Computed values

compound, space group, theory, remark, result
Ti₂MoSn, P4/mmm, HSE06, -, c13 109.3 GPa; c33 242.6 GPa; c44 79.65 GPa; ν_VRH 0.310; longitudinal wave speed cL in a polycrystal 5.712 km/s; transverse sound velocity vt of the polycrystalline aggregate 2.999 km/s
Cs2CaH2F2, I4/mmm, PBEsol, -, c13 9.80 GPa; c33 35.11 GPa; c44 8.05 GPa; ν_VRH 0.264; longitudinal wave speed cL in a polycrystal 3.431 km/s; transverse sound velocity vt of the polycrystalline aggregate 1.942 km/s
Nb₂RuAg, P4/mmm, HISS, -, c13 170.3 GPa; c33 339.7 GPa; c44 124.5 GPa; ν_VRH 0.341; longitudinal wave speed cL in a polycrystal 5.605 km/s; transverse sound velocity vt of the polycrystalline aggregate 2.751 km/s
RhZn₂In, I4̄m2, PBEsol, -, c13 93.69 GPa; c33 217.7 GPa; c44 69.57 GPa; free-carrier plasma energy averaged over all directions 5.111 eV; in-plane Drude plasma frequency 5.466 eV; free-carrier plasma energy in the c direction 4.312 eV
BaAuSn, P6̄m2, PBEsol, -, c13 36.89 GPa; c33 31.98 GPa; c44 24.78 GPa; ν_VRH 0.301; longitudinal wave speed cL in a polycrystal 2.810 km/s; transverse sound velocity vt of the polycrystalline aggregate 1.498 km/s
Sc₃In₂YN₆, P3̄m1, PBEsol, -, c13 99.31 GPa; c33 365.6 GPa; c44 97.64 GPa; ν_VRH 0.249; longitudinal wave speed cL in a polycrystal 7.532 km/s; transverse sound velocity vt of the polycrystalline aggregate 4.354 km/s
NaZnSb, P63/mmc, PBEsol, -, c13 9.24 GPa; c33 24.76 GPa; c44 10.61 GPa; ν_VRH 0.234; longitudinal wave speed cL in a polycrystal 3.549 km/s; transverse sound velocity vt of the polycrystalline aggregate 2.090 km/s
Ca₂LaTaSe₆, R3̄, GAM, -, c13 32.37 GPa; c33 69.54 GPa; c44 25.79 GPa; ν_VRH 0.286; longitudinal wave speed cL in a polycrystal 3.948 km/s; transverse sound velocity vt of the polycrystalline aggregate 2.161 km/s
BaPb₂SnTe₄, P4/mmm, PBEsol, -, c13 5.97 GPa; c33 101.2 GPa; c44 8.25 GPa; ν_VRH 0.283
YScZn₂, P4/mmm, HSE06, -, c13 49.51 GPa; c33 112.2 GPa; c44 61.18 GPa; ν_VRH 0.230; longitudinal wave speed cL in a polycrystal 4.973 km/s; transverse sound velocity vt of the polycrystalline aggregate 2.944 km/s
VHfS₄, P6̄m2, rVV10, -, c13 11.97 GPa; c33 42.04 GPa; c44 5.59 GPa; highest spin moment of any atom 0.914 Bohr magnetons; ν_VRH 0.301
Pd₂FeAu, P4/mmm, PBEsol, -, c13 160.9 GPa; c33 245.3 GPa; c44 80.93 GPa; highest spin moment of any atom 3.062 Bohr magnetons; ν_VRH 0.354; longitudinal wave speed cL in a polycrystal 4.505 km/s
Mn4Al3GaGe4, I4mm, PBEsol, -, c13 81.33 GPa; c33 278.4 GPa; c44 72.39 GPa; highest spin moment of any atom 1.717 Bohr magnetons; ν_VRH 0.290; longitudinal wave speed cL in a polycrystal 5.972 km/s
Ta₄TiC₂N₃, P3m1, PBEsol, -, c13 122.3 GPa; c33 816.2 GPa; c44 128.3 GPa; highest spin moment of any atom 0.311 Bohr magnetons; ν_VRH 0.256; longitudinal wave speed cL in a polycrystal 6.583 km/s
Li₂AlBSe₄, I4̄, PBEsol, -, c13 41.67 GPa; c33 56.83 GPa; c44 33.36 GPa; ν_VRH 0.307; longitudinal wave speed cL in a polycrystal 4.449 km/s; transverse sound velocity vt of the polycrystalline aggregate 2.346 km/s
BaMgAg₂, R3̄m, AM05, -, c13 19.71 GPa; c33 52.56 GPa; c44 16.03 GPa; ν_VRH 0.277; longitudinal wave speed cL in a polycrystal 3.371 km/s; transverse sound velocity vt of the polycrystalline aggregate 1.872 km/s
AuRhS2, R-3m, HISS, -, c13 92.12 GPa; c33 349.9 GPa; c44 23.08 GPa; ν_VRH 0.346; longitudinal wave speed cL in a polycrystal 4.708 km/s; transverse sound velocity vt of the polycrystalline aggregate 2.284 km/s
LaAu₂Al, R3̄m, HSE06, -, c13 72.80 GPa; c33 93.31 GPa; c44 21.08 GPa; ν_VRH 0.369; longitudinal wave speed cL in a polycrystal 3.433 km/s; transverse sound velocity vt of the polycrystalline aggregate 1.564 km/s
NbCu₂, P6/mmm, HSE06, -, c13 76.63 GPa; c33 418.8 GPa; c44 58.20 GPa; ν_VRH 0.279; longitudinal wave speed cL in a polycrystal 5.688 km/s; transverse sound velocity vt of the polycrystalline aggregate 3.148 km/s
NaAlSiSe₄, I4̄, PBEsol, -, c13 17.97 GPa; c33 24.07 GPa; c44 16.49 GPa; ν_VRH 0.278; longitudinal wave speed cL in a polycrystal 3.244 km/s; transverse sound velocity vt of the polycrystalline aggregate 1.798 km/s
CsLuO₂, R3̄m, PBEsol, -, c13 35.41 GPa; c33 174.9 GPa; c44 30.56 GPa; ν_VRH 0.261; longitudinal wave speed cL in a polycrystal 4.448 km/s; transverse sound velocity vt of the polycrystalline aggregate 2.529 km/s
Ca₃Zn₅O₈, P3m1, PBEsol, -, c13 86.64 GPa; c33 156.1 GPa; c44 14.26 GPa; ν_VRH 0.400; longitudinal wave speed cL in a polycrystal 5.654 km/s; transverse sound velocity vt of the polycrystalline aggregate 2.309 km/s
HgSbAs, P3m1, HSE06, -, c13 10.98 GPa; c33 5.47 GPa; c44 9.18 GPa; ν_VRH 0.203; longitudinal wave speed cL in a polycrystal 1.787 km/s; transverse sound velocity vt of the polycrystalline aggregate 1.090 km/s
WMoRh₂, P4/mmm, HSE06, -, c13 200.9 GPa; c33 545.2 GPa; c44 204.0 GPa; ν_VRH 0.268; longitudinal wave speed cL in a polycrystal 6.264 km/s; transverse sound velocity vt of the polycrystalline aggregate 3.529 km/s
HfZnAl₂, I4/mmm, PBEsol, -, c13 63.34 GPa; c33 190.4 GPa; c44 69.14 GPa; free-carrier plasma energy averaged over all directions 5.404 eV; in-plane Drude plasma frequency 5.407 eV; free-carrier plasma energy in the c direction 5.396 eV
NiCo2Sn2, P-6m2, PBEsol, not the ground state, c13 78.38 GPa; c33 313.6 GPa; c44 62.02 GPa; highest spin moment of any atom 1.024 Bohr magnetons; ν_VRH 0.312; longitudinal wave speed cL in a polycrystal 5.104 km/s
CsK₃S₂, P4̄m2, PBEsol, -, c13 11.72 GPa; c33 33.29 GPa; c44 5.13 GPa; ν_VRH 0.329; longitudinal wave speed cL in a polycrystal 3.420 km/s; transverse sound velocity vt of the polycrystalline aggregate 1.726 km/s
AuCu₂In, P4/mmm, PBEsol, -, c13 125.8 GPa; c33 147.6 GPa; c44 61.44 GPa; ν_VRH 0.374; longitudinal wave speed cL in a polycrystal 3.931 km/s; transverse sound velocity vt of the polycrystalline aggregate 1.761 km/s
Rb2K2CdBi2, R-3m, PBEsol, -, c13 4.66 GPa; c33 26.98 GPa; c44 2.56 GPa; ν_VRH 0.303; longitudinal wave speed cL in a polycrystal 2.146 km/s; transverse sound velocity vt of the polycrystalline aggregate 1.141 km/s
HgZn₂S₃, R3m, PBEsol, -, c13 48.37 GPa; c33 136.2 GPa; c44 21.55 GPa; ν_VRH 0.339; longitudinal wave speed cL in a polycrystal 4.304 km/s; transverse sound velocity vt of the polycrystalline aggregate 2.124 km/s
La₂Co₂SnSi, P4mm, PBEsol, doubtful: it relaxed to a cell whose proportions differ from the given one's by over 8%, c13 44.29 GPa; c33 90.86 GPa; c44 15.82 GPa; highest spin moment of any atom 0.516 Bohr magnetons; ν_VRH 0.311; longitudinal wave speed cL in a polycrystal 3.859 km/s
MgPtPd₂, P4/mmm, PBEsol, -, c13 151.8 GPa; c33 221.0 GPa; c44 91.45 GPa; ν_VRH 0.341; longitudinal wave speed cL in a polycrystal 4.570 km/s; transverse sound velocity vt of the polycrystalline aggregate 2.242 km/s